AsB4N3 [P-6m2]
functional: GFN1-xTB (tight binding)
remark: doubtful: it relaxed to a cell whose proportions differ from the given one's by over 8%
cell volume per atom: 10.5 Å^3/atom

NbW [Pm-3m]
functional: DFT-PBE
remark: doubtful: it includes the strain energy of another functional's geometry
total-energy difference E − E_Cmmm: 5.16 meV atom⁻¹

2H-I2Pb [P-3m1], biaxially strained by -3.6% in the (0001) plane, cell otherwise fixed
functional: MS2
electron band mass: 0.32 m0

CrHfO2 [P321]
functional: DFT-PBEsol
net magnetic moment μ: 0.54 μ_B/atom

Zn2TeSe [P-4m2], -1% biaxial strain in the (100) plane
functional: HSE06@PBE
calculated band gap: 1.69 eV
measured: unstrained ZnSe0.5Te0.5 (alloy, F-43m): band gap = 2.3 eV

cubic BiK3, +1% strain applied along the [110] axis
functional: rev-vdW-DF2
minimum optical phonon frequency ω_min at the Γ point (imaginary modes negative): 54.56 1/cm

Si2VZr [Pmmm]
functional: PET-OMat-S (machine-learned potential)
cell volume per atom: 15.6 Å^3/atom

Bi2Sb2S3Te2Se, sheet
functional: DFT-PBEsol
remark: doubtful
ionisation energy: 5.13 eV

AlAs2Ga [P3m1]
functional: DFT-r2SCAN
harmonic average of the effective mass of holes over crystal directions: 0.215 m0

CaMnO5Si [C2/c]
functional: DFT-r2SCAN
largest single-site spin moment (m_max): 2.850 Bohr magnetons

Sc3Ta3Cd2 [P-4m2], +2% biaxial strain in the (100) plane
functional: DFT-PBE
calculated band gap: 0.00 eV

Al4Ir2NiRh [P4mm]
functional: DFT-PBEsol
density of states within about 0.2 eV of the Fermi energy: 0.417 states/eV per atom

Be2CdHgS4 [P3m1], +0.75% strain applied along the [0001] axis
functional: PBE+rVV10L
cell volume per atom: 19.8 Å^3/atom

Ge3Pt4Si [Pm], (100) in-plane biaxial strain of -0.5%
functional: DFT-PBEsol
cell volume per atom: 15.8 Å^3/atom

Ga2In2SSe3 [P3m1], (0001) in-plane biaxial strain of -2%
functional: PBE+D3(BJ)
ε_⊥ (normal to the (0001) plane): 1.278 %

Mg3N4Sr3 [P2/m]
functional: PET-OMat-S (machine-learned potential)
minimum optical phonon frequency ω_min at the Γ point (imaginary modes negative): 53.63 1/cm